crystal & space group & case & method & remark & result \\
\hline
K2PtSb2 & Cmcm & (100) face, 6.9-Å-thick slab & HISS & doubtful: the cells may differ in a second way, such as a distortion that only some of them made, so their differences needn't come from the stated change & calculated VBM–CBM gap 1.71 eV \\
Ag7Cu3 & R-3m & V(Cu) (q = 0) (6-fold site), supercell size: 40 atoms, chemical potential limit: Cu-rich & r2SCAN & - & ΔEf 1.04 eV \\